Rb2Ag2Zn (Immm); DFT-r2SCAN; E_f 0.08 eV per atom